At the r2SCAN with HSE06 band edges level, a Re-on-Si substitution (Re_Si) in 4H-silicon carbide (on the 2b site with 4 C neighbours at a mean 1.89 Å, in the growth that favours it most, with chemical potentials relative to the elements of -0.13 eV for Re and -0.59 eV for Si) (remark: not checked against measurements) shows a formation energy at the VBM for charge state +2 of 2.01 eV, a formation energy at the VBM for charge state +1 of 2.39 eV, a formation energy at the VBM for charge state 0 of 4.47 eV, a formation energy at the VBM for charge state -1 of 7.14 eV, a formation energy at the VBM for charge state -2 of 10.79 eV and an energy of defect formation with the Fermi level at the gap centre of 3.96 eV.

At the r2SCAN with HSE06 band edges level, B on O's site in ferroelectric LiNbO3 (R3c) (in the growth that favours it most, with chemical potentials relative to the elements of -1.21 eV for B and -3.56 eV for O) (remark: not checked against measurements) shows a formation energy at the VBM for charge state +4 of -11.12 eV, a formation energy at the VBM for charge state +3 of -7.91 eV, a formation energy at the VBM for charge state -1 of 9.10 eV, a formation energy at the VBM for charge state -2 of 13.82 eV and a formation energy at the VBM for charge state -3 of 18.10 eV.

At the HSE06 level, Pt on W's site in 2H-WSe2 (P63/mmc) (with the pure elements as reservoirs) (remark: not converged with the cell's size; a hybrid suits this metal reservoir poorly; not checked against measurements) shows a formation energy at the VBM for charge state +1 of 3.38 eV.

At the r2SCAN with HSE06 band edges level, Re on Hf's site in HfO2 (Pca21) (in the growth that favours it most, with chemical potentials relative to the elements of 0 eV for Re and -6.41 eV for Hf) (remark: not checked against measurements) shows a formation energy at the VBM for charge state +3 of -4.71 eV, a formation energy at the VBM for charge state +2 of -3.18 eV, a formation energy at the VBM for charge state +1 of -1.37 eV, a formation energy at the VBM for charge state 0 of 1.64 eV, a formation energy at the VBM for charge state -1 of 5.86 eV and a formation energy at the VBM for charge state -2 of 10.56 eV.

At the r2SCAN with HSE06 band edges level, an In-on-Y substitution (In_Y) in YAG (YAG) (in the growth that favours it most, with chemical potentials relative to the elements of -2.98 eV for In and -8.43 eV for Y) (remark: not checked against measurements) shows a formation energy at the VBM for charge state +2 of -0.38 eV, a formation energy at the VBM for charge state 0 of 0.35 eV and an energy of defect formation with the Fermi level at the gap centre of 0.35 eV.

At the r2SCAN with HSE06 band edges level, C in an interstitial position (C_i) in bixbyite dysprosium oxide (in the growth that favours it most, with chemical potentials relative to the elements of 0 eV for C) (remark: a lower state may be missing; the guest's 4f shell is frozen; not checked against measurements) shows a formation energy at the VBM for charge state +2 of -1.23 eV, a formation energy at the VBM for charge state +1 of 1.77 eV, a formation energy at the VBM for charge state 0 of 5.20 eV, a formation energy at the VBM for charge state -1 of 8.78 eV and a formation energy at the VBM for charge state -2 of 13.39 eV.

According to r2SCAN with HSE06 band edges, S on N's site in alpha-Si3N4 (P31c) (on the 6c site with 3 Si neighbours at a mean 1.73 Å, in the growth that favours it most, with chemical potentials relative to the elements of -1.14 eV for S and -2.23 eV for N) (remark: not converged with the cell's size; an unsure finite-size correction; not checked against measurements) has a formation energy at the VBM for charge state -3 of 19.03 eV, a formation energy at the VBM for charge state -4 of 25.35 eV and a formation energy at the VBM for charge state -5 of 32.04 eV.

According to r2SCAN with HSE06 band edges, Y on Si's site in ZrSiO4 (I41/amd) (in the growth that favours it most, with chemical potentials relative to the elements of -8.33 eV for Y and -7.11 eV for Si) (remark: not converged with the cell's size; not checked against measurements) has a formation energy at the VBM for charge state +3 of 2.44 eV, a formation energy at the VBM for charge state +2 of 2.77 eV, a formation energy at the VBM for charge state -1 of 7.36 eV and an energy of defect formation with the Fermi level at the gap centre of 4.13 eV.

At the HSE06 level, a Re-on-B substitution (Re_B) in h-boron nitride (with the pure elements as reservoirs) (remark: a hybrid suits this metal reservoir poorly; not checked against measurements) shows a formation energy at the VBM for charge state -2 of 17.48 eV.

At the r2SCAN with HSE06 band edges level, a Se-on-O substitution (Se_O) in rhombohedral indium gallium zinc oxide (No. 160) (on the 3a site with 1 Ga + 3 Zn neighbours at a mean 1.98 Å, in the growth that favours it most, with chemical potentials relative to the elements of 0 eV for Se and -1.58 eV for O) (remark: a lower state may be missing; not checked against measurements) shows a formation energy at the VBM for charge state +2 of -0.15 eV, a formation energy at the VBM for charge state +1 of 0.80 eV, a formation energy at the VBM for charge state 0 of 2.01 eV and an energy of defect formation with the Fermi level at the gap centre of 2.01 eV.

At the r2SCAN with HSE06 band edges level, an As-on-N substitution (As_N) in wurtzite indium nitride (No. 186) (with chemical potentials relative to the elements of -0.78 eV for As and -0.2 eV for N) (remark: an unsure finite-size correction; not checked against measurements) shows a formation energy at the VBM for charge state +2 of 1.74 eV and a formation energy at the VBM for charge state 0 of 1.83 eV.

According to r2SCAN with HSE06 band edges, a Si-on-O substitution (Si_O) in baddeleyite (zirconia) (on the 4e site with 3 Zr + 1 O neighbours at a mean 2.21 Å, in the growth that favours it most, with chemical potentials relative to the elements of -0.02 eV for Si and -4.64 eV for O) (remark: an unsure finite-size correction; not checked against measurements) has a formation energy at the VBM for charge state +6 of -15.68 eV, a formation energy at the VBM for charge state +5 of -12.45 eV, a formation energy at the VBM for charge state +4 of -10.06 eV and an energy of defect formation with the Fermi level at the gap centre of -0.06 eV.

At the r2SCAN with HSE06 band edges level, Ga on a lattice site (Ga_Si) in silicon-I (in the growth that favours it most, with chemical potentials relative to the elements of 0 eV for Ga and 0 eV for Si) (remark: not checked against measurements) shows a formation energy at the VBM for charge state 0 of 0.98 eV, a formation energy at the VBM for charge state -1 of 1.12 eV and an energy of defect formation with the Fermi level at the gap centre of 0.55 eV.

According to r2SCAN+rVV10 with HSE06 band edges, an Au-on-W substitution (Au_W) in 2H-tungsten disulfide (No. 194) (in the growth that favours it most, with chemical potentials relative to the elements of -0.18 eV for Au and -2.74 eV for W) (remark: a lower state may be missing; the defect may not keep this charge in a larger cell; not checked against measurements) has a formation energy at the VBM for charge state -3 of 8.48 eV.

At the r2SCAN with HSE06 band edges level, Ca on C's site in C (Fd-3m) (in the growth that favours it most, with chemical potentials relative to the elements of -0.85 eV for Ca and 0.12 eV for C) (remark: not converged with the cell's size; an unsure finite-size correction; not checked against measurements) shows a formation energy at the VBM for charge state +2 of 14.40 eV.

At the r2SCAN with HSE06 band edges level, a Ta-on-Si substitution (Ta_Si) in zinc-blende GeSi (No. 216) (in the growth that favours it most, with chemical potentials relative to the elements of -1.38 eV for Ta and 0 eV for Si) (remark: the defect may not keep this charge in a larger cell; not checked against measurements) shows a formation energy at the VBM for charge state -2 of 7.09 eV and a formation energy at the VBM for charge state -3 of 8.80 eV.

According to r2SCAN+rVV10 with HSE06 band edges, an Y-on-In substitution (Y_In) in cubic In3AlAs4 (No. 215) (an ordered alloy, in the growth that favours it most, with chemical potentials relative to the elements of -2.95 eV for Y and 0 eV for In) (remark: not checked against measurements) has a formation energy at the VBM for charge state 0 of 1.76 eV and an energy of defect formation with the Fermi level at the gap centre of 1.76 eV.

According to r2SCAN with HSE06 band edges, an In-on-Al substitution (In_Al) in α-aluminum fluoride (in the growth that favours it most, with chemical potentials relative to the elements of -0.05 eV for In and -4.31 eV for Al) (remark: not converged with the cell's size; not checked against measurements) has a formation energy at the VBM for charge state 0 of 0.61 eV, a formation energy at the VBM for charge state -1 of 9.75 eV, a formation energy at the VBM for charge state -2 of 19.05 eV and an energy of defect formation with the Fermi level at the gap centre of 0.61 eV.

According to HSE06, Mn in an interstitial position (Mn_i) in rutile (titanium dioxide) (with the pure elements as reservoirs) (remark: a lower state may be missing; an unsure finite-size correction; a hybrid suits this metal reservoir poorly; not checked against measurements) has a formation energy at the VBM for charge state +7 of -10.86 eV.

At the HSE06 level, an In-on-Al substitution (In_Al) in monoclinic Al7BN8 (No. 8) (an ordered alloy, on the 4b site with 4 N neighbours at a mean 1.90 Å, with the pure elements as reservoirs) (remark: not checked against measurements) shows a formation energy at the VBM for charge state -2 of 13.12 eV.

According to r2SCAN with HSE06 band edges, Sb on Zr's site in HfZrO4 (Cmmm) (in the growth that favours it most, with chemical potentials relative to the elements of -0.57 eV for Sb and -7.32 eV for Zr) (remark: the host itself is unstable; the chemical potentials are unsure; not checked against measurements) has a formation energy at the VBM for charge state +1 of -2.87 eV, a formation energy at the VBM for charge state 0 of 0.93 eV, a formation energy at the VBM for charge state -1 of 3.97 eV and an energy of defect formation with the Fermi level at the gap centre of -0.22 eV.

According to r2SCAN with HSE06 band edges, a Cr-on-Si substitution (Cr_Si) in α-quartz silica (No. 154) (in the growth that favours it most, with chemical potentials relative to the elements of -4.49 eV for Cr and -6.86 eV for Si) (remark: not checked against measurements) has a formation energy at the VBM for charge state +1 of -0.73 eV, a formation energy at the VBM for charge state 0 of 1.40 eV, a formation energy at the VBM for charge state -1 of 6.49 eV and an energy of defect formation with the Fermi level at the gap centre of 1.40 eV.

At the r2SCAN with HSE06 band edges level, a Mg-on-Y substitution (Mg_Y) in cubic yttrium oxide (No. 206) (on the 24d site with 6 O neighbours at a mean 2.28 Å, in the growth that favours it most, with chemical potentials relative to the elements of -4.85 eV for Mg and -8.04 eV for Y) (remark: not checked against measurements) shows a formation energy at the VBM for charge state +1 of 1.51 eV, a formation energy at the VBM for charge state -1 of 3.67 eV and an energy of defect formation with the Fermi level at the gap centre of 0.84 eV.

At the r2SCAN+rVV10 with HSE06 band edges level, Pd in an interstitial position (Pd_i) in romarchite (tin monoxide) (in the growth that favours it most, with chemical potentials relative to the elements of -1.1 eV for Pd) (remark: an unsure finite-size correction; a lower state may be missing; not checked against measurements) shows a formation energy at the VBM for charge state +2 of 2.96 eV, a formation energy at the VBM for charge state 0 of 2.46 eV and an energy of defect formation with the Fermi level at the gap centre of 2.46 eV.

At the r2SCAN with HSE06 band edges level, Ni in an interstitial position (Ni_i) in sinoite (disilicon dinitride oxide) (in the growth that favours it most, with chemical potentials relative to the elements of -0.02 eV for Ni) (remark: a lower state may be missing; not checked against measurements) shows a formation energy at the VBM for charge state +1 of -0.10 eV, a formation energy at the VBM for charge state 0 of 3.67 eV, a formation energy at the VBM for charge state -1 of 8.54 eV, a formation energy at the VBM for charge state -2 of 13.66 eV and an energy of defect formation with the Fermi level at the gap centre of 3.21 eV.

According to r2SCAN with HSE06 band edges, Sc on Ga's site in alpha-Ga2O3 (R-3c) (in the growth that favours it most, with chemical potentials relative to the elements of -4.7 eV for Sc and -0.17 eV for Ga) (remark: not checked against measurements) has a formation energy at the VBM for charge state 0 of 0.53 eV and an energy of defect formation with the Fermi level at the gap centre of 0.53 eV.

According to HSE06, B in an interstitial position (B_i) in orthorhombic silicon carbodiimide nitride (No. 41) (with the pure elements as reservoirs) (remark: a lower state may be missing; not checked against measurements) has a formation energy at the VBM for charge state -2 of 10.47 eV and a formation energy at the VBM for charge state -3 of 15.51 eV.

At the HSE06 level, interstitial Mg in ZnTe (F-43m) (with the pure elements as reservoirs) (remark: a lower state may be missing; the guest may have taken a host atom's site; not checked against measurements) shows a formation energy at the VBM for charge state 0 of 1.71 eV.

At the r2SCAN with HSE06 band edges level, In on Ca's site in CaF2 (Fm-3m) (in the growth that favours it most, with chemical potentials relative to the elements of 0 eV for In and -5.21 eV for Ca) (remark: an unsure finite-size correction; not checked against measurements) shows a formation energy at the VBM for charge state -3 of 25.42 eV.

At the r2SCAN with HSE06 band edges level, Zn in an interstitial position (Zn_i) in bixbyite indium oxide (No. 206) (in the growth that favours it most, with chemical potentials relative to the elements of -0.21 eV for Zn) (remark: a lower state may be missing; not checked against measurements) shows a formation energy at the VBM for charge state +2 of -3.13 eV and an energy of defect formation with the Fermi level at the gap centre of -0.53 eV.

According to r2SCAN with HSE06 band edges, a P-on-Te substitution (P_Te) in alpha-tellurium dioxide (in the growth that favours it most, with chemical potentials relative to the elements of -4.32 eV for P and 0 eV for Te) (remark: not checked against measurements) has a formation energy at the VBM for charge state +1 of -0.29 eV, a formation energy at the VBM for charge state 0 of 2.00 eV, a formation energy at the VBM for charge state -1 of 4.47 eV and an energy of defect formation with the Fermi level at the gap centre of 1.80 eV.

According to r2SCAN with HSE06 band edges, interstitial As in wurtzite ZnO (P63mc) (in the growth that favours it most, with chemical potentials relative to the elements of 0 eV for As) (remark: a lower state may be missing; not checked against measurements) has a formation energy at the VBM for charge state +2 of 0.84 eV, a formation energy at the VBM for charge state +1 of 2.61 eV, a formation energy at the VBM for charge state 0 of 4.61 eV and a formation energy at the VBM for charge state -1 of 7.55 eV.